Computed values

Formula  Space group  Functional  Lowest optical phonon at the zone centre (negative if imaginary) [cm⁻¹]
HfMoS₃Te  P3m1, No. 156  rVV10  20.44